{"formula": "rhombohedral GeHfO3(11-20) surface", "sg": "R3m", "case": "8.6 Å slab", "xc": "HSE06 hybrid DFT", "computed band gap [eV]": 4.09}
{"formula": "Sc3MgO", "sg": "Pm-3m", "xc": "MS0", "computed band gap [eV]": 0.00}
{"formula": "tetragonal ordered In0.2Ga0.8As(100) surface", "sg": "I-4m2", "case": "6.1 Å slab", "xc": "HISS+SOC", "computed band gap [eV]": 0.94, "measured": "In0.2Ga0.8As (alloy, F-43m): band gap 1.13 eV (film, 300 K, direct; epitaxial single crystal on (100) GaAs, n = 1e17-1e18 cm-3, electroreflectance)"}
{"formula": "cubic La3InC", "sg": "Pm-3m", "xc": "LAK", "computed band gap [eV]": 0.00}